DFT results

Task: estimate the PBEsol result for Mg₂HgSTe₂ [Imm2].
Answer: electron effective mass m* 0.13 m_e

Task: estimate the TASK result for Zn4SbPN6 [Cm].
Answer: electron effective mass m* 0.26 m_e

Task: estimate the PBEsol result for half-Heusler TiIrAs (remark: doubtful).
Answer: electron effective mass m* 0.25 m_e

Q: What does HSE06+D3(BJ) give for K2Bi2O2SSe [P4mm]?
A: The electron effective mass m* is 0.27 m_e.

Task: estimate the r2SCAN result for CaAg2SiS4 [I222].
Answer: electron effective mass m* 0.29 m_e

Task: estimate the r²SCAN+D3(BJ)-ATM result for La₃BiSe₃ [C2/m].
Answer: electron effective mass m* 0.47 m_e

Task: estimate the PBEsol result for Na₂Li₂HfO₄ [C2/m].
Answer: electron effective mass m* 0.54 m_e

Task: estimate the PBEsol result for BaSr₂O₃ [Immm].
Answer: electron effective mass m* 0.59 m_e